Σ5 (740)/(810)[001] asymmetric tilt grain boundary in fcc Al by r2SCAN => nearest-neighbor Al-Al distance (shortest) 2.54 Å